* NbCoTe2 (P3m1): PET-OMat-S+D3(BJ) (machine-learned potential) c44 16.00 GPa, Poisson's ratio (Hill) 0.304
* CdIn₄As₄Se (No. 160), (112̄0) surface plane, 8.6 Å thick: HSE06 hybrid DFT nearest-neighbor distance averaged over all atoms 2.608 angstrom, separation of the film's two opposite outermost atomic planes 7.082 angstrom, shortest interatomic distance d_min 2.567 angstrom
* chromium boride Cr₂B (No. 140), iron atom occupying a chromium lattice site, 1/16 substitution: vdW-DF2 N(E) within ~0.4 eV of E_F 0.906 states/eV per atom
* platinum palladium selenide PtPd₄Se₈ (No. 166), neutral vacant palladium site (site 2 of 2), vs. pure elements, 52 atoms/cell: rev-vdW-DF2 (remark: doubtful: it includes the strain energy of another functional's geometry) defect formation enthalpy ΔH_f 2.18 eV
* palladium silver antimonide Pd₃Ag₂Sb (No. 10): DFT (PBEsol) N(E) within ~0.4 eV of E_F 0.392 states/eV per atom
* Rb2AuCl (R-3m), S substituting for Cl, 1 in 7: DFT (PBEsol) ΔE_sub 3.39 eV
* intermetallic Rh₃Cu₄ (No. 139): vdW-DF-cx N(E) within ~0.4 eV of E_F 1.004 states/eV per atom
* aluminum niobium oxide AlNbO₄ (No. 216), neutral vacant aluminum site, periodic cell with 24 atoms: HLE16 total magnetic moment per cell 3.002 μB, largest local spin magnetic moment μ_spin 0.673 μB
* chromium niobium titanium nitride Cr₃NbTi₂N₆ (No. 156), neutral vacant nitrogen site (site 3 of 6), vs. pure elements, 48 atoms/cell: DFT (PBEsol) defect formation enthalpy ΔH_f 2.06 eV
* aluminum selenide Al₂Se₅ (No. 12), neutral vacant selenium site (3-fold site), periodic cell with 42 atoms: HSE06+D3(BJ) (remark: doubtful: the cell's symmetry or starting geometry may have kept it from a lower structure) calculated largest gap near E_F 2.128 eV, calculated energy separation between the highest filled and lowest empty states 2.128 eV
* intermetallic Zr₅Ru₄Ni (No. 123): r2SCAN meta-GGA calculated bandgap 0.00 eV
* intermetallic HfPtNiZn (No. 119), (100) surface plane, 7.9 Å thick: r2SCAN meta-GGA N(E) within ~0.2 eV of E_F 0.662 states/eV per atom